Simulation summary

We ran Meep, on r²SCAN on MnSiSm [P4/nmm] and found that its contrast for dense lines and spaces on the mask is 94.9 % and its reticle-induced offset in best focus between two pitches is 7.8 nm.